Computed values

formula	space group	case	method	remark	excess thermal resistivity at 300 K [m K/kW]
β-Si3N4	P63/m	Mg on Si's site, neutral, 2 unpaired electrons, 1e20 defects/cm³, averaged over directions	r2SCAN + T-matrix and Boltzmann transport	this method missed its lab check; leaves out scattering by the defect's spin or reorientation; this method makes the pure crystal's conductivity far too high; the force constants are rough; sensitive to a small gap between the defect's levels	8.1